Calculated properties

SiO2(101) surface (α-cristobalite) bearing 4.9 OH/nm² as single silanols, reaction Ge-O-H* + HfCl4 → Ge-O-HfCl3* + HCl (next cycle's ligand exchange; following O-H* + GeCl4 → O-GeCl3* + HCl and then O-GeCl3* + H2O → O-GeCl2(OH)* + HCl and then O-GeCl2(OH)* + H2O → O-GeCl(OH)2* + HCl and then O-GeCl(OH)2* + H2O → O-Ge(OH)3* + HCl; the grafted Ge is bonded to one O of the surface), surface cell area 1.63 nm² by r²SCAN+rVV10 (remark: not checked against measurements) => adsorption energy before reaction, E(adsorbed) − E(separated) -1.49 eV, E_rxn (separated products vs. separated reactants) -0.27 eV, reaction energy at the most stable site found, from separated reactants to separated products -0.59 eV, pre-desorption reaction energy, from separated reactants to adsorbed products -0.79 eV, product desorption energy 0.52 eV
H-covered Si(111), reaction Ge2H6(g) + H* → GeH3* + GeH4(g) (exchange with a surface group; the molecule's Ge atom gives one of its own H atoms to the leaving group, and takes the surface's) at a surface Si atom, 1.15 nm² cell by HSE06-D3(BJ)//r²SCAN+rVV10 (remark: not checked against measurements) => adsorption energy before reaction, E(adsorbed) − E(separated) -0.36 eV, E_rxn (separated products vs. separated reactants) -0.29 eV, pre-desorption reaction energy, from separated reactants to adsorbed products -0.54 eV, product desorption energy 0.25 eV